First-principles data

ωB97M-V/C-PCM//B3LYP-D4 predicts that the aqueous cleavage of the In-O bond of [In(OH)3-OSi(OH)3]⁻ (a cluster model of a silicate of In) by H3PO4 (3 further explicit waters, etchant at 1 mol/L, a path on which the metal first binds the new group) (remark: this method missed its lab check; a structure keeps a stray imaginary mode; includes the metal's uptake of water; the metal may hold too few waters; forms with a further bridge, which can be much lower, were left out) has a Gibbs free energy at 25 °C of intermediate Int1 (after the metal binds a new ligand other than water, before bond cleavage) referenced to the infinitely separated reactants of -76.3 kJ mol⁻¹.

PBE0-D3(BJ)/SMD//B3LYP-D4 gives the ring opening of SiF₂O(SiH₂O)₂ (a cluster model for strained SiO₂) by H₃PO₄ in water at the Si–O bond of SiF₂-O (associative pathway, 3 additional explicit waters, etchant concentration 1 mol/L) (remark: this method missed its lab check) a relative free energy ΔG of the adduct IM1 at 25 °C (separated reactants taken as zero) of 28.7 kJ mol⁻¹.